Simulation summary

## V3C2As in P63/mmc, hexagonal
r2SCAN meta-GGA results
states at the Fermi level: 0.65 per eV per atom

## SrMnCr2O8 in P-3m1, trigonal
r2SCAN + spin-orbit coupling results
orbital moments (spins along c, Mn): -0.002 μB
orbital moments (spins along c, Cr): -0.003 μB
orbital moments (spins along a, Mn): -0.003 μB
orbital moments (spins along a, Cr): -0.001 μB

## Sc3PdSi2 in Pnma, orthorhombic
r2SCAN meta-GGA results
mean Bader charge (Sc): 1.53 e
mean Bader charge (Pd): -1.49 e
mean Bader charge (Si): -1.55 e

## CrFe14Al in P4/mmm
r2SCAN meta-GGA results
volume: 11.9 Å³ per atom